Simulation summary

UTm₂Na₂S₆ (space group #12) was studied in r2SCAN shifted to the HSE06 gap, where its long-wavelength limit of the optical refractive index n$_{∞}$ equals 2.12, its electronic dielectric constant equals 4.48, its refractive index at a wavelength of 589 nm equals 2.19, its birefringence Δn at long wavelengths equals 0.164, its birefringence at 589 nm equals 0.193 and its Abbe no. equals 20. Re$_{3}$Se$_{4}$Cl (space group P$\bar{1}$, no. 2) was studied in r2SCAN+rVV10 shifted to the HSE06 gap, where its long-wavelength limit of the optical refractive index n$_{∞}$ equals 3.33, its electronic dielectric constant equals 11.1, its refractive index at a wavelength of 589 nm equals 4.23, its birefringence Δn at long wavelengths equals 0.234, its birefringence at 589 nm equals 0.698 and its threshold energy for direct absorption of 1 per micrometer equals 1.91 eV. Within r2SCAN shifted to the HSE06 gap with spin–orbit coupling, CaBi2F8 (space group C2/m) is found to have a long-wavelength limit of the optical refractive index n$_{∞}$ of 1.78, an electronic dielectric constant of 3.15, a refractive index at a wavelength of 589 nm of 1.81, a birefringence Δn at long wavelengths of 0.049, a birefringence at 589 nm of 0.048 and an Abbe no. of 34. (ClO2)SbF6 (space group P2/c) was studied in r2SCAN+rVV10 shifted to the HSE06 gap, where its long-wavelength limit of the optical refractive index n$_{∞}$ equals 1.59, its electronic dielectric constant equals 2.54, its refractive index at a wavelength of 589 nm equals 1.62, its birefringence Δn at long wavelengths equals 0.179, its birefringence at 589 nm equals 0.195 and its Abbe no. equals 27. Within r2SCAN+rVV10 shifted to the HSE06 gap, Cs$_{2}$La$_{2}$PaS$_{6}$ (space group C2/m, no. 12) is found to have a long-wavelength limit of the optical refractive index n$_{∞}$ of 2.07, an electronic dielectric constant of 4.30, a refractive index at a wavelength of 589 nm of 2.42, a birefringence Δn at long wavelengths of 0.153, a birefringence at 589 nm of 0.554 and a threshold energy for direct absorption of 1 per micrometer of 2.05 eV. EuNiAtO6 (space group P312) was studied in r2SCAN+U shifted to the HSE06 gap, where its long-wavelength limit of the optical refractive index n$_{∞}$ equals 2.34, its electronic dielectric constant equals 5.47, its refractive index at a wavelength of 589 nm equals 3.81, its birefringence Δn at long wavelengths equals 0.213, its birefringence at 589 nm equals 1.274 and its threshold energy for direct absorption of 1 per micrometer equals 2.06 eV. orthorhombic germanium(II) telluride was studied in r2SCAN+rVV10 shifted to the HSE06 gap, where its long-wavelength limit of the optical refractive index n$_{∞}$ equals 6.87, its electronic dielectric constant equals 47.2, its refractive index at a wavelength of 589 nm equals 4.43, its birefringence Δn at long wavelengths equals 0.506, its birefringence at 589 nm equals 0.684 and its threshold energy for direct absorption of 1 per micrometer equals 0.67 eV. When GeTe (R3m) is measured, the refractive index is 6 and the electronic permittivity is 36 (295 K). Rb$_{2}$Zn$_{2}$TeO$_{6}$ (space group C2/m, no. 12) was studied in r2SCAN shifted to the HSE06 gap, where its long-wavelength limit of the optical refractive index n$_{∞}$ equals 1.78, its electronic dielectric constant equals 3.17, its refractive index at a wavelength of 589 nm equals 1.81, its birefringence Δn at long wavelengths equals 0.058, its birefringence at 589 nm equals 0.062 and its Abbe no. equals 44.